Simulation summary

[r²SCAN] Si(100)-(2×1), with one NH2 and one H on each dimer, and every NH2 on the same side of the row, recoil ejection of Si from the surface, kick along the outward normal to the Si atom, which has 4 Si-Si bonds to the surface and lies 3.49 Å below the highest atom, 1.18 nm² cell at 0 K: mean Si-Si anchoring bond length, pre-kick = 2.37 angstrom